DFT results

compound	case	functional	remark	segregation energy from a substitutional site in bulk Ir (negative if bound) [eV]
Ir (fcc) sigma-3 (112)[11̄0] symmetric tilt grain boundary containing F	Ir-site substitution at the site of greatest compression, GB area per solute 0.72 nm²	r²SCAN	this method missed its lab check	0.06